With r2SCAN, we obtain for Sr2Ga7Sn in P-4m2 a reflectance dip wavelength of 540 nm and a reflectivity at the dip wavelength of 58 %. With r2SCAN, we obtain for EuZn in Pm-3m a reflectance dip wavelength of 530 nm and a reflectivity at the dip wavelength of 46 %.